{"formula": "Ag5IO6", "sg": "R-3c", "xc": "r²SCAN", "unsigned quadrupole coupling constant (QCC) of O [MHz]": 8.28, "O NQR frequency ν_NQR (highest line) [MHz]": 2.40}
{"formula": "CaCu2Zn4", "sg": "I4/mmm, #139", "xc": "r²SCAN", "unsigned quadrupole coupling constant (QCC) of Cu [MHz]": 12.4, "Cu NQR frequency ν_NQR (highest line) [MHz]": 6.19, "Vzz(Zn) [×10²¹ V/m²]": 2.34, "EFG asymmetry parameter η at the Zn site": 0.80, "unsigned quadrupole coupling constant (QCC) of Zn [MHz]": 6.90, "Zn NQR frequency ν_NQR (highest line) [MHz]": 1.89}
{"formula": "Cs2CaCu2Cl6", "sg": "C2/m, #12", "xc": "r²SCAN+rVV10", "unsigned quadrupole coupling constant (QCC) of Ca [MHz]": 0.479, "Ca NQR frequency ν_NQR (highest line) [MHz]": 0.097, "Vzz(Cu) [×10²¹ V/m²]": 12.3, "EFG asymmetry parameter η at the Cu site": 0.01, "unsigned quadrupole coupling constant (QCC) of Cu [MHz]": 65.2, "Cu NQR frequency ν_NQR (highest line) [MHz]": 32.6}
{"formula": "Nb14VGa", "sg": "P4/mmm", "xc": "r²SCAN", "unsigned quadrupole coupling constant (QCC) of Ga [MHz]": 1.31, "Ga NQR frequency ν_NQR (highest line) [MHz]": 0.654}
{"formula": "LaAu3Bi", "sg": "Cmcm", "xc": "r²SCAN", "unsigned quadrupole coupling constant (QCC) of Bi [MHz]": 257, "Bi NQR frequency ν_NQR (highest line) [MHz]": 40.3}
{"formula": "CdIn2GeN4", "sg": "I-42m, #121", "xc": "r²SCAN", "unsigned quadrupole coupling constant (QCC) of N [MHz]": 1.17, "N NQR frequency ν_NQR (highest line) [MHz]": 1.12}
{"formula": "BaSrVS4", "sg": "P21/m, #11", "xc": "r²SCAN+rVV10", "unsigned quadrupole coupling constant (QCC) of Sr [MHz]": 24.4, "Sr NQR frequency ν_NQR (highest line) [MHz]": 3.75, "Vzz(V) [×10²¹ V/m²]": -6.04, "EFG asymmetry parameter η at the V site": 0.18, "unsigned quadrupole coupling constant (QCC) of V [MHz]": 7.59, "V NQR frequency ν_NQR (highest line) [MHz]": 1.62}
{"formula": "CsCoF6", "sg": "C2/m, #12", "xc": "r²SCAN+U", "unsigned quadrupole coupling constant (QCC) of Co [MHz]": 190, "Co NQR frequency ν_NQR (highest line) [MHz]": 40.8}